Simulation summary

Crystal & Space group & Method & Result \\
\hline
monoclinic NaRhCl$_4$ & C2/c & r2SCAN+rVV10 & atomic volume 23.3 A^3/atom \\
Rb3YTh2Te6 & C2/m & r2SCAN+rVV10 & plasma energy ħω_p 2.32 eV; Fermi velocity v$_F$ (rms) 3.75 ×10⁵ m/s; electrical resistivity times electron MFP 35.0 ×10⁻¹⁶ Ω m²; minimum plasma frequency 1.24 eV; maximum plasma energy ħω_p 2.70 eV; ρλ product along the best axis 25.9 ×10⁻¹⁶ Ω m² \\
Cs2RbK3H6 (cesium rubidium potassium hydride) & C2/m & r2SCAN+rVV10 & m$_e$* along b 0.46 m_0; effective electron mass at 23° to the [101] direction 0.56 m_0; effective electron mass at 18° to the [10$\bar{1}$] direction 0.80 m_0 \\
CdV2O6 & C2/m & r2SCAN & stiffness coefficient c$_{46}$ 11.1 GPa \\